Simulation summary

Task: estimate the PBE result for ordered Na0.5Li0.5Ta0.5Nb0.5O3 (R3, #146) (remark: doubtful: it includes the strain energy of another functional's geometry).
Answer: enthalpy of mixing ΔH_mix from the R3 end members NaLiNb2O6 and NaLiTa2O6 1.537 meV atom⁻¹